First-principles data

AlZnPd4I (#123) by DFT (r2SCAN) → net magnetic moment 0.00 μB per atom
AlZn2CuZr2 (#12) by DFT-PBEsol → net magnetic moment 0.24 μB per atom